Calculated properties

Compound	Symmetry	Case	Functional	r2SCAN-calculated energy of nondissociative adsorption of H<sub>2</sub>O [eV]
GaTi<sub>5</sub>Sb<sub>2</sub> (101) surface	I4/mcm, tetragonal	-	DFT (r2SCAN)	-1.22
SrSb<sub>2</sub> (10-2) surface	P2<sub>1</sub>/m, monoclinic	-	DFT (r2SCAN)	-0.99
ordered CdSn<sub>0.5</sub>Si<sub>0.5</sub>N<sub>2</sub> (010) surface	Pmn2<sub>1</sub>, orthorhombic	-	DFT (r2SCAN)	-0.72
Mn5Ge3	P63/mcm	(0001) surface	DFT (r2SCAN)	-0.65
ZrLaN<sub>2</sub> (10-14) surface	R-3m, rhombohedral	-	DFT (r2SCAN)	-0.76
Co<sub>3</sub>B (110) surface	Pnma, orthorhombic	-	DFT (r2SCAN)	-0.76
Sn3Te	P4/mmm	(110) surface	DFT (r2SCAN)	-0.22
Mn<sub>5</sub>Ge (010) surface	Cmmm, orthorhombic	-	DFT (r2SCAN)	-0.59
Ga<sub>2</sub>Ir<sub>3</sub>Y (20-21) surface	P6/mmm, hexagonal	-	DFT (r2SCAN)	-1.16
MoTa<sub>2</sub>Ti<sub>3</sub>B<sub>4</sub> (001) surface	Amm2, orthorhombic	-	DFT (r2SCAN)	-1.48
IrNbTa<sub>2</sub> (110) surface	Fm-3m, cubic	-	DFT (r2SCAN)	-0.83
Ga<sub>2</sub>Mo<sub>2</sub>C (0001) surface	P6<sub>3</sub>/mmc, hexagonal	-	DFT (r2SCAN)	-0.69